DFT results

[DFT-LDA] RbSSe2Sn (space group P-1), Cl atom occupying a Se lattice site (5-fold site), 1 in 12 (remark: doubtful: it includes the strain energy of another functional's geometry): ΔE_sub = -0.5 eV
[rev-vdW-DF2] CuSnO3 (space group Pmma): magnetic moment per atom = 0.2 μB/atom
[r²SCAN] Al5Ni3PtRu (space group P4mm): heat of formation = -0.8 eV per atom
[HSE] Ba2In6Sn (space group P-3m1), (10-10) surface, 11.7 Å film: calculated energy band gap = 0.0 eV
[GGA-PBEsol] CaGeZn (space group P6_3/mmc), neutral Ge monovacancy, 24-atom cell: DOS within ~0.4 eV of EF = 0.346 states/eV per atom
[HSE] C2Hf2Ti(100) surface (space group C2/m), 9.5 Å film: work function Φ = 3.0 eV
[HSE] NbRh (space group P4/mmm), vanadium atom occupying a Nb lattice site, 1 in 16: DOS within ~0.4 eV of EF = 0.652 states/eV per atom
[GGA-PBEsol] Rb2PdSSe (space group Cmc21) (remark: doubtful): reciprocal of the direction-averaged inverse hole effective mass = 1.743 m₀
[HISS+SOC] BaPdSn3, (100) film, about 10 Å thick (remark: doubtful): DOS within ~0.2 eV of EF = 0.336 states/eV per atom
[DFT-LDA] Co3Ga4(0001) surface (space group R-3m), 6.4 Å film: DOS within ~0.2 eV of EF = 0.624 states/eV per atom
[rMGGAC] Ba2Ga3Si (space group P-6m2), neutral Ba interstitial, 24-atom cell: DOS within ~0.4 eV of EF = 0.409 states/eV per atom
[r2SCAN+D3(BJ)-ATM] Cu2Te (copper(I) telluride) (space group C2/m), neutral Te-on-Cu antisite (11-fold site), 24-atom cell: DOS within ~0.4 eV of EF = 0.267 states/eV per atom